{"formula": "Mg(0001) (P63/mmc)/BaS(100) (Fm-3m) junction", "xc": "r²SCAN+rVV10", "shortest distance across [Å]": 2.61, "interface dipole [eV]": 1.51}